Simulation summary

Compound; Space group; Theory; Maximum ρλ over the transport axes [×10⁻¹⁶ Ω m²]
ScNi5B2; No. 71; r2SCAN meta-GGA; 16.0